Calculated properties

Crystal & Symmetry & System & Functional & Remark & Result \\
\hline
Zr$_5$HfN$_6$ & Pmmm & - & revPBE & - & density of states within about 0.4 eV of the Fermi level 0.303 states/eV per atom \\
MnFe2Ni9 & Cmmm & at 9 GPa & DFT (r2SCAN) & - & density of states within about 0.4 eV of the Fermi level 0.523 states/eV per atom; spin polarisation near the Fermi level -45.84 %; largest spin moment on one atom 3.542 μB \\
Ag$_6$Cu$_6$Sn$_3$Sb & Pmm2 & -4.5% equibiaxial strain in (001) & DFT (LDA) & doubtful & density of states within about 0.4 eV of the Fermi level 0.248 states/eV per atom \\
W2Hf2S5Se3 & P3m1 & - & PW91 & - & density of states within about 0.4 eV of the Fermi level 0.218 states/eV per atom \\
Pt$_8$GeSi$_7$ & Pm & -2.4% equibiaxial strain in (001) & vdW-DF-cx & - & density of states within about 0.4 eV of the Fermi level 0.259 states/eV per atom \\
HfZrTi$_4$N$_6$ & C2 & sheared by +1.12% between the [001] and [010] axes & DFT (PBEsol) & - & density of states within about 0.4 eV of the Fermi level 0.407 states/eV per atom; energy relative to the unstrained cell 0.663 meV/atom; shear stress 1.950 GPa \\
TiHf$_2$NbS$_8$ & Cmm2 & - & DFT (r2SCAN) & - & density of states within about 0.4 eV of the Fermi level 0.429 states/eV per atom \\
LiTi2Se4 & Fd-3m & - & GFN1-xTB (tight binding) & - & density of states within about 0.4 eV of the Fermi level 1.020 states/eV per atom; shear modulus (Hill average) 23.42 GPa; Young's modulus (Hill average) 60.95 GPa; elastic constant C11 74.48 GPa; elastic constant C12 39.42 GPa; elastic constant C44 28.43 GPa \\
Ti$_8$CN$_3$ & C222 & +2.4% equibiaxial strain in (001) & DFT (LDA) & - & density of states within about 0.4 eV of the Fermi level 0.509 states/eV per atom; energy relative to the unstrained cell 13.34 meV/atom; mean in-plane stress, positive in tension 7.138 GPa \\
Pt$_8$In$_2$Te & P4/mmm & -4.5% equibiaxial strain in (001) & DFT (PBE) & - & density of states within about 0.4 eV of the Fermi level 0.470 states/eV per atom \\
Pd$_8$In$_3$Bi & P$\bar{6}$m2 & - & DFT (PBE) & - & density of states within about 0.4 eV of the Fermi level 0.453 states/eV per atom \\
YSc$_2$Al$_2$N$_5$ & R3m & 10% unlike-species pairs, R3m ordering & WC & - & density of states within about 0.4 eV of the Fermi level 0.040 states/eV per atom \\
HfNb$_2$TiSi$_8$ & Amm2 & - & DFT (r2SCAN) & - & density of states within about 0.4 eV of the Fermi level 0.376 states/eV per atom \\
RuNi$_3$Si$_8$ & Cmmm & - & DFT (PBE) & - & density of states within about 0.4 eV of the Fermi level 0.253 states/eV per atom \\
δ3-molybdenum mononitride & - & +1.5% equibiaxial strain in (0001) & DFT (PBE) & - & density of states within about 0.4 eV of the Fermi level 0.378 states/eV per atom \\
ScBa$_2$Cu$_3$O$_7$ & Pmmm & - & DFT (PBEsol) & doubtful & density of states within about 0.4 eV of the Fermi level 0.300 states/eV per atom \\